Compound	Case	Method	Remark	Reaction energy without zero-point or thermal corrections [eV]	Δ<sub>r</sub>G at 200 °C, p<sub>i</sub> = 1 bar for every gas [eV]	Δ<sub>r</sub>G at 300 °C, p<sub>i</sub> = 1 bar for every gas [eV]	Δ<sub>r</sub>G at 400 °C, p<sub>i</sub> = 1 bar for every gas [eV]
reaction MoCp(CO)2(NO)(g) + 3 NH3(g) → Mo(s) + 4 HCN(g) + 3 CO(g) + 5 H2(g)	-	rev-vdW-DF2	this method missed its lab check, putting depositions too far uphill	9.32	2.56	1.43	0.30
reaction Ru(dmpd)2(g) + 4 chd(g) → Ru(s) + 4 cyclo[CH2CH2CH2CH2CHCH](g) + 7/3 C6H6(g)	chd: 1,3-cyclohexadiene, dmpd: 2,4-dimethylpentadienyl	rev-vdW-DF2	this method missed its lab check, putting depositions too far uphill	-4.48	-5.02	-5.15	-5.27